With DFT (r2SCAN), we obtain for PdNbS<sub>2</sub> [P6<sub>3</sub>/mmc] (remark: metallic, and in good metals electrons carry most of the heat) a bulk/shear modulus ratio of 2.44, a compressional wave velocity of 5.38 km s⁻¹, a shear sound velocity of 2.77 km s⁻¹, a mean sound velocity v<sub>m</sub> of 3.10 km s⁻¹, a Debye temperature θ<sub>D</sub> of 352 K and a lower limit of lattice thermal conductivity of 0.89 W m-1 K-1.
Calculations on UCe<sub>2</sub>Cs<sub>2</sub>Se<sub>6</sub> [C2/m] with r2SCAN+rVV10 yield an average volume per atom of 37.0 Å3/atom.
With r2SCAN+rVV10 shifted to the HSE06 gap, we obtain for rubidium tetrathiophosphate [Pnma] an E<sub>onset</sub> (direct absorption, α = 1/μm) of 4.29 eV, a calculated energy difference ΔE (absorption onset minus band gap) of 0.22 eV, an E<sub>onset</sub> (direct absorption, α = 10/μm) of 4.55 eV, an absorption coefficient at 589 nm from direct transitions of 0.00 per μm and an ideal solar conversion efficiency of a 0.5 micron thick PV cell without phonon-assisted absorption of 0.0 %.
Calculations on FrY(BH4)4 [I4_1/a] with DFT (r2SCAN) yield an electron eff. mass (ab plane) of 3.1 m₀ and a m<sub>e</sub>* along c of 1.4 m₀.
Calculations on Ta<sub>7</sub>LuO<sub>19</sub> [P-6c2] with DFT (r2SCAN) yield an electron eff. mass (ab plane) of 7.1 m₀ and a m<sub>e</sub>* along c of 1.7 m₀.
With r2SCAN+rVV10 shifted to the HSE06 gap, we obtain for C<sub>2</sub>H<sub>2</sub>Cs<sub>2</sub>N<sub>10</sub> [P2<sub>1</sub>2<sub>1</sub>2<sub>1</sub>] a long-wavelength index of refraction of 1.71, an optical dielectric constant of 2.92, a refractive index at 589 nm of 1.73, a Δn(λ → ∞) of 0.086, an optical birefringence at 589 nm of 0.093 and a V-number of 43.
With DFT (r2SCAN), we obtain for PaCd<sub>2</sub>AgO<sub>6</sub> [C2/m] a m<sub>e</sub>* along c of 1.9 m₀, an electron effective mass along [010] of 15 m₀ and an effective mass of electrons normal to the (100) plane of 27 m₀.
Calculations on HgCaNaSb [F-43m] with r2SCAN+rVV10 yield a m<sub>e</sub>* of 0.22 m₀.
With DFT (r2SCAN), we obtain for Ni<sub>5</sub>Ca [P6/mmm] an average volume per atom of 13.4 Å3/atom.
Calculations on C<sub>13</sub>H<sub>10</sub>N<sub>2</sub>O<sub>3</sub> [P-1] with r2SCAN+rVV10 yield a closest H–N contact distance of 1.02 Å, a closest C–H contact distance of 1.08 Å, a closest C–O contact distance of 1.23 Å, a closest O–N contact distance of 1.23 Å and a C–C nearest-neighbor distance of 1.38 Å.
With DFT (r2SCAN), we obtain for PdTiAs [P-62m] a ρλ product along the least favorable axis of 222 ×10⁻¹⁶ Ω m².
Calculations on GaIn<sub>4</sub>AgSe<sub>8</sub> [P-42m] with r2SCAN+rVV10 shifted to the HSE06 gap yield an ordinary refractive index at 589 nm of 2.83 and a n (E ∥ c, λ = 589 nm) of 3.00.